First-principles data

AgGaSeS in Cc, no. 9
functional: r²SCAN
ε$_{∞}$ (r2SCAN): 6.94